Calculated properties

| crystal | symmetry | system | theory | remark | result | measured |
|---|---|---|---|---|---|---|
| ZrTiFe₂H₂ | Amm2 | (010) facet, 6.0 Å slab | r2SCAN | doubtful | work function 3.60 eV | - |
| LaLuO₃ | Pnma | (100) facet, 6.0 Å slab | PBE+D3(BJ) | - | E_vac − E_CBM 2.18 eV | - |
| 3C-AlN | - | (110) facet, 7.8 Å slab | r2SCAN+D3(BJ) | - | ionization potential (IP) 5.68 eV | AlN (P63mc): ionisation energy = 9.5 eV (air-exposed epitaxial film, unchanged after sputter and anneal, synchrotron ARUPS) |
| B1 AlAs | - | neutral arsenic vacancy, supercell of 54 atoms, under aluminum-rich conditions | vdW-DF-cx | doubtful: it includes the strain energy of another functional's geometry | formation enthalpy 1.02 eV | - |
| Fe₂PtPd | P4/mmm | - | PBE | - | K0 184 GPa | - |
| ferrite (Fe) | - | (111) facet, 5.7 Å slab | MEAM (force field) | - | specific surface energy 2.53 J m-2 | Fe (Im-3m): mean surface energy = 2.17 J/m² |
| RbYS2 | R-3m | (11-20) surface, 6.1 Å film | PBE | - | E_vac − E_CBM 2.27 eV | - |
| face-centered cubic Ag | - | (110) facet, 5.7 Å slab | PBEsol | - | DOS(EF) 0.320 states/eV per atom | - |